Calculated properties

1. HfTiSe2Te2 (Pm), Sb substituting for Te (next to 1 Hf and 2 Ti), 1 in 8: r2SCAN+D3(BJ) cell length a 6.472 angstrom, unit-cell parameter b 3.739 angstrom, lattice constant c 6.457 angstrom, average distance from the impurity site to the 3 nearest atoms 2.855 angstrom, lattice volume change on a per-atom basis -0.708 %
2. cubic Laves phase TiCo<sub>2</sub>: DFT (PBEsol) cell length a 6.546 angstrom [measured: a = 6.69 Å (MgCu2 type (C15))]
3. Sc<sub>3</sub>InN<sub>4</sub> (Pmmm), Cd<sub>In</sub>, 1 in 4: DFT (PBEsol) (remark: doubtful: it includes the strain energy of another functional's geometry) energy of substitution 1.46 eV
4. NbMoS<sub>4</sub> (P-6m2), H<sub>i</sub><sup>×</sup>, 24-atom cell: GFN1-xTB (tight binding) electronic density of states near the Fermi level (within about 0.4 eV) 0.343 states/eV per atom
5. cubic Mn<sub>3</sub>Ga (110) (Fm-3m), 4.0 Å film: DFT (PBEsol) (remark: not the ground state; doubtful) E<sub>surf</sub> 1.91 J m-2
6. tellurium dioxide (P4<sub>3</sub>2<sub>1</sub>2): HSE06@PBE calculated band-gap energy 3.99 eV [measured: optical gap 3.75 eV (α)]
7. MgZnO<sub>2</sub> (R-3m), under -1.6% of biaxial strain in the (0001) plane ({111} on the underlying cubic axes): DFT (PBE) cell length a 2.993 angstrom, lattice constant c 14.95 angstrom
8. Mg<sub>2</sub>HgZn<sub>3</sub>S<sub>6</sub> (P3m1), Li<sub>Zn</sub> (site 2 of 3), 1 in 9: DFT (PBEsol) energy of substitution 0.22 eV
9. chalcopyrite copper indium diselenide (110), 4.1 Å film: DFT (PBEsol) CBM depth below vacuum 4.04 eV [measured: CuInSe2 (chalcopyrite, I-42d): electron affinity 4.58 eV (300 K)]
10. Si<sub>2</sub>CGe (Pmm2): GFN1-xTB (tight binding) electronic density of states near the Fermi level (within about 0.4 eV) 0.135 states/eV per atom
11. half-Heusler TiCoSb (F-43m), (110) surface, 10.4 Å film: DFT (PBEsol) (remark: doubtful: it includes the strain energy of another functional's geometry) E<sub>surf</sub> 2.15 J m-2
12. scrutinyite-type tin dioxide (001), 13.1 Å film: DFT (PBEsol) E<sub>surf</sub> 1.58 J m-2
13. Cu3In2AlO6 (C2/m): SevenNet-0 (machine-learned potential) formation energy per atom -1.44 eV atom⁻¹
14. LiAg (10-10) (R-3m), 5.1 Å film: DFT (PBEsol) calculated band-gap energy 0.00 eV
15. WMoC (001) (P2<sub>1</sub>/c), 12.2 Å film: r2SCAN+rVV10 calculated band-gap energy 0.00 eV
16. ZrHfN<sub>2</sub> (P4/mmm): PET-OMAD-S (machine-learned potential) formation energy per atom -1.96 eV atom⁻¹
17. Mg<sub>3</sub>S<sub>2</sub>Se (P3m1): HSE06 hybrid DFT calculated widest band gap in the vicinity of the Fermi level 3.788 eV, calculated occupied-unoccupied gap 3.788 eV
18. calcite-type gallium borate, B<sub>Ga</sub><sup>×</sup>, 40-atom cell: DFT (PBEsol) average outward displacement of the defect's nearest neighbors -0.078 angstrom, maximum host-atom displacement Δr<sub>max</sub> 0.309 angstrom
19. lithium tin trichloride (R3c), Li<sub>i</sub><sup>×</sup>, 30-atom cell, from the pure elements: PET-OMat-S (machine-learned potential) formation enthalpy -0.65 eV
20. NbSeTe (Cm): DFT (PBE) electronic density of states near the Fermi level (within about 0.4 eV) 0.418 states/eV per atom
21. Pt<sub>3</sub>NiAl<sub>4</sub> (R3), Li<sub>Ni</sub>, 1 in 4: DFT (PBEsol) electronic density of states near the Fermi level (within about 0.4 eV) 0.155 states/eV per atom
22. Cd<sub>3</sub>F<sub>2</sub>Br<sub>4</sub> (I4/mmm): r2SCAN meta-GGA static dielectric constant 13.5
23. InGaAlP<sub>3</sub> (010) (Imm2), 8.0 Å film: HSE06@PBE calculated band-gap energy 1.98 eV
24. TiMo (Cmmm): DFT-LDA formation energy per atom -0.12 eV atom⁻¹